{"compound": "wurtzite GaN", "system": "magnesium at the gallium position complexed with fluorine at the nitrogen position, charge +1, atom: Mg with 3 N at 1.99 to 2.01 Å and 1 F at 2.05 Å, part of the defect", "method": "r²SCAN ΔSCF", "remark": "such values missed their lab check, which had only other elements; the frozen core may make Mg's shifts 10 to 20% too large", "Mg 2p core-level binding energy shift relative to substitutional Mg on the Ga site in charge state -1 [eV]": 1.59, "Mg 2p initial-state CLS vs. Mg_Ga (q = -1) [eV]": 1.46, "core-hole screening contribution to the Mg 2p binding-energy shift with respect to substitutional Mg_Ga with charge -1 [eV]": 0.13}
{"compound": "monoclinic ZrO2", "space_group": "P21/c", "system": "C on O's site next to Mg on Zr's site, charge +2, on the O site with 3 Zr at 2.05 to 2.16 Å, atom: Mg with 6 O at 1.96 to 2.45 Å and 1 C at 2.35 Å, part of the defect", "method": "HSE06 ΔSCF on r²SCAN geometries", "remark": "such values missed their lab check, which had only other elements; the frozen core may make Mg's shifts 10 to 20% too large", "Mg 2p core-level binding energy shift relative to substitutional Mg on the Zr site in charge state -2 [eV]": 0.99}
{"compound": "cubic MgO", "space_group": "Fm-3m", "system": "hydrogen interstitial defect, charge +1, atom: Mg with 1 H at 1.93 Å and 6 O at 1.97 to 2.29 Å, 1.9 Å from the defect", "method": "HSE06 ΔSCF on r²SCAN geometries", "remark": "such values missed their lab check, which had only other elements; the frozen core may make Mg's shifts 10 to 20% too large", "ΔBE(Mg 2p) vs. defect-free bulk [eV]": 0.67}
{"compound": "monoclinic HfO2", "space_group": "P21/c", "system": "magnesium at the hafnium position complexed with carbon at the oxygen position, charge +2, on the O site with 3 Hf at 2.04 to 2.14 Å, atom: Mg with 6 O at 1.96 to 2.44 Å and 1 C at 2.34 Å, part of the defect", "method": "r²SCAN ΔSCF", "remark": "such values missed their lab check, which had only other elements; the frozen core may make Mg's shifts 10 to 20% too large", "Mg 2p core-level binding energy shift relative to substitutional Mg on the Hf site in charge state -2 [eV]": 1.15, "Mg 2p initial-state CLS vs. Mg_Hf (q = -2) [eV]": 1.26, "core-hole screening contribution to the Mg 2p binding-energy shift with respect to substitutional Mg_Hf with charge -2 [eV]": -0.11}